DFT results

Compound, Space group, Theory, Mean atomic volume [A^3/atom]
BaP8, "P-1, triclinic", r2SCAN meta-GGA, 22.5